DFT results

Crystal  Symmetry  Case  Method  Remark  Result
single adsorbed iridium atom on (110)-oriented molybdenum strained 1.5% in biaxial tension  -  -  transition-state theory on r2SCAN+rVV10  not checked against measurements  adatom hop rate per path along the easy diffusion direction at 25 °C 0.085 s⁻¹; adatom hop rate per path along the easy diffusion direction at 100 °C 37 s⁻¹; adatom hop rate per path along the easy diffusion direction at 250 °C 37000 s⁻¹; adatom hop rate per path along the easy diffusion direction at 400 °C 1.7e+06 s⁻¹
tetragonal LiNi2P2  I4/mmm  r2SCAN structure  DFT-r2SCAN  -  ρ₀λ product along a (constant mean free path approximation) 11.0 ×10⁻¹⁶ Ω m²; ρλ along the c axis at constant λ 11.9 ×10⁻¹⁶ Ω m²; product of bulk resistivity and electron mean free path ρ_0λ (constant λ, conductivity averaged over directions) 11.3 ×10⁻¹⁶ Ω m²
surface reaction CH3C* + O* ⟶ CH2C* + OH* on the Ru(10-11) slab  -  -  optB88-vdW//rev-vdW-DF2  not checked against measurements  surface reaction energy ΔE, each adsorbate in its own cell 0.68 eV
melt-quenched amorphous InGaZnO4 (quench rate 270 K/ps)  -  In atom (bonded to 6 O; 3.04 Å from the defect) at interstitial H (charge -1; as H on metal; nearest metals Ga at 1.6 Å, Zn at 3.0 Å, In at 3.0 Å, Zn at 3.1 Å and Ga at 3.2 Å)  DFT-r2SCAN  not checked against measurements; a learned potential made the glass; usually not the lowest form at this charge; includes a lasting rearrangement of the glass; without the cell's charged background, about 0.2 eV higher per unit of positive charge; with the core hole its sign may differ  initial-state In 1s core-level shift (CLS) from the mean In binding energy in the defect-free film 0.19 eV; In 1s binding energy shift in the initial-state approximation, relative to the same atom without the defect 0.10 eV
amorphous indium gallium zinc oxide with an atomic ratio of In:Ga:Zn = 4:2:3  -  O atom (bonded to 1 In, 1 Ga and 1 Zn; 2.98 Å from the defect) at an O vacancy holding one H (charge +1; as H on metal; the missing O was bonded to 1 In, 1 Ga and 1 Zn; nearest metals Ga at 1.9 Å, Zn at 2.3 Å, In at 2.6 Å, Zn at 3.0 Å and In at 3.5 Å)  DFT-r2SCAN  such values missed their lab check; a learned potential made the glass  ¹⁷O quadrupolar coupling constant C_Q 4.28 MHz; electric-field-gradient (EFG) asymmetry η 0.69
hydroxylated monoclinic HfO2(-111), with 2.3 terminal OH and 2.3 bridging OH per nm²  -  C atom (in C10H24MoN3; bonded to N and 3 C; C-N 1.49 Å, C-C 1.53 to 1.54 Å) of the adsorbed product of the step O-H* + Mo(NtBu)2(NMe2)2 → O-Mo(NtBu)2(NMe2)* + HNMe2, coverage 0.76 per nm²  PBEsol ΔSCF on r2SCAN+rVV10 geometries  its lab check passed, but had no case like this; the product may have lower forms  C 1s BE (vs. E_vac of the adsorbate-free surface, one-point calibration to experiment) 290.73 eV
SiH3N(C(CH3)(NCH3))(CH3)* → Me-amd* + SiH3* on the Si-terminated NiSi2(111) surface  -  Me-amd: N,N'-dimethylacetamidinate  rev-vdW-DF2  this method missed its lab check; it probably has a faster way to split  activation energy from the adsorbed reactant 0.37 eV; E_TS relative to the gas-phase reactant -0.72 eV
the reaction cyclo[C(O)CHCHCHCHCHCHCH]* + O* → cyclo[C(O)CCHCHCHCHCHCH]* + OH* on Cu(111)  -  -  harmonic transition-state theory on RPBE//rev-vdW-DF2  -  base-10 logarithm of the per-site forward rate constant in s⁻¹ at 200 °C and unit coverages 4.0; base-10 logarithm of the per-site forward rate constant in s⁻¹ at 300 °C and unit coverages 5.6; base-10 logarithm of the per-site forward rate constant in s⁻¹ at 400 °C and unit coverages 6.8; base-10 logarithm of the per-site reverse rate constant in s⁻¹ at 300 °C and unit coverages 5.9
gas-phase dissociative ionization e⁻ + Ni(OH)(acac) → Ni(acac)⁺ + OH + 2 e⁻  -  acac: acetylacetonato  r2SCAN-D4//ωB97X-D3(BJ)  not checked against measurements  thermochemical reaction threshold ΔE(0 K) 10.80 eV
freestanding (101)-oriented tetragonal Hf0.5Zr0.5O2 (P42/nmc) thin film with a thickness of 8 cation layers  -  indexed on a 3.6 × 3.6 × 5.2 Å cell, Hf and Zr in alternate planes, with 4 H2O taken up on each face per 45 Å² cell  r2SCAN+rVV10  not checked against measurements; sensitive to the arrangement of H; the k-mesh can miss a band edge  bulk-referenced electron affinity (average of the two surfaces) 0.98 eV
the aqueous cleavage of the Si-As bond of SiH2(OH)-AsH2 (a cluster model of arsenic-doped silicon) by HF2⁻  -  3 further explicit waters, etchant at 1 mol/L, associative path  ωB97M-V/SMD//B3LYP-D4  this method missed its lab check  G_rel of the reactant complex (RC) at 25 °C, with the infinitely separated reactants set to zero 22.5 kJ mol⁻¹; G(TS1) − G(separated reactants) for Si–F formation at 25 °C 43.8 kJ mol⁻¹; ΔG of the adduct intermediate with respect to the separate reactants at 25 °C 32.7 kJ mol⁻¹; free energy of the second transition state (Si–As bond breaking and hydrogen transfer) with respect to the isolated reactants at 25 °C 34.2 kJ mol⁻¹; ΔG_PC relative to isolated reactants (T = 25 °C) -78.8 kJ mol⁻¹
HfO2 (polar orthorhombic Pca2₁) doped with Gd on 6.25% of the cation sublattice and charge-balanced by vacancies on 1.56% of O sites  -  (111) film at -3% biaxial strain, one quasi-random Hf30Gd2O63 cell, single domain, axis 1 the long one and 3 along the polarization as counted from fluorite  DFT-r2SCAN  not checked against measurements  effective d33 of a film clamped by its substrate, along the film normal -5.07 pm/V
non-crystalline In-Ga oxide of metal composition In:Ga = 3:1  -  O atom (neighbours Ga at 1.91 Å (which has 5 O), Ga at 1.93 Å (5 O), In at 2.13 Å (5 O); 3.03 Å from the defect) at an O vacancy (charge 0; the missing O was bonded to 1 In and 2 Ga; nearest metals Ga at 2.0 Å, In at 2.0 Å, Ga at 2.7 Å, Ga at 3.2 Å and In at 3.5 Å), 1 eV broadening, energy scale calibrated to ZnO's measured peak  r2SCAN with half a core hole  not checked against measurements; a learned potential made the glass  O K-edge absorption intensity at the top of peak 1 of 3 (as a cross section) 1.19 Mb; X-ray absorption cross-section σ at the 2nd of 3 O K-edge peaks 0.86 Mb; O K-edge absorption cross section at the 3rd of 3 peaks 0.55 Mb
Al(NMe2)3 adsorbed on Ir(111), with a quarter layer of O in fcc hollows (2×2)  -  coverage 0.98 per nm², intact  r2SCAN+rVV10  -  shortest H_ads–Ir_surf bond distance 1.82 angstrom; shortest Al_ads–O_surf bond distance 1.79 angstrom; maximum adsorption-induced C–H bond length change 0.134 angstrom; maximum adsorption-induced Al–N bond length change 0.076 angstrom; maximum adsorption-induced C–N bond length change -0.063 angstrom
an isolated pair of neutral F and La atoms  -  lowest electronic state found, classical scattering by the repulsive part of the potential, by centre-of-mass energy  scalar-relativistic r2SCAN  not checked against measurements; the basis may hold a barely bound electron too tightly  transport cross section at 3000 eV 0.464 Å²
AlMe3 adsorbed on amorphous Si3N4 with 4.3 F and 4.3 NH per nm²  -  coverage 0.86 per nm², intact  r2SCAN+rVV10  one small patch, and a learned potential made the glass; the surface is metastable, as it has a lower form  shortest Al_ads–N_surf bond distance 2.09 angstrom; maximum adsorption-induced Al–C bond length change 0.029 angstrom